First-principles data

| Formula | Space group | Method | Remark | ΔE_mix vs. I-42m Cu2CdSiTe4 and I-42m Ag2CdSiTe4 [meV/atom] |
|---|---|---|---|---|
| Ag1 Cd1 Cu1 Si1 Te4 | No. 5 | PBEsol+D3(BJ) | doubtful: it includes the strain energy of another functional's geometry | -1.174 |